First-principles data

| compound | space group | functional | mean atomic volume [Å3/atom] |
|---|---|---|---|
| Ga2S2Te | I41md | MACE-MPA-0 (machine-learned potential) | 27.3 |
| Al5As3Se3 | Pmm2, no. 25 | HSE12s+SOC | 24.1 |